Calculated properties

formula	symmetry	system	functional	remark	equilibrium activation energy of diffusion by Ni vacancies, from its most stable site (Ni-rich) [eV]	equilibrium activation energy of diffusion by Ni vacancies, from its most stable site (Al-rich) [eV]
nickel monoaluminide	Pm-3m	Au impurity, rich conditions defined by equilibrium with the elemental solids or by vacancy formation energies falling to zero, other intermetallic or compound phases disregarded	RPBE on r2SCAN geometries	the same calculation in r2SCAN missed its lab check; this route is in doubt	4.35	2.31